Simulation summary

Formula  Symmetry  Functional  Result
Fe2NiY  R-3m  r²SCAN  bulk modulus B0 111 GPa
Al5Cu4La2  Fmmm  r²SCAN  Al 3p orbital occupancy per atom 2.4; band center ε_3p − EF of occupied Al states -3.10 eV